DFT results

We ran harmonic transition-state theory on optB88-vdW//rev-vdW-DF2 on the reaction Ru(CH2CHCHCH2)(PhEt)* → Ru(CH2CHCHCH2)* + PhEt* on Ru(10-15) precovered with 5.9 NH per nm² (1.69 nm² cell, PhEt: ethylbenzene) (remark: the same calculation in rev-vdW-DF2 missed its lab check on clean surfaces' barriers; the barrier may be far too high, as the path may not begin at the reactant's lowest pose; the layer rearranges into a higher form than its reference, and a lower one may exist; the search may have missed a lower arrangement of the layer; may be too fast, as any rise to the separated fragments isn't counted) and found that its log₁₀ of the reaction probability per gas-surface collision at 300 °C, without blocking by the layer is 0.0.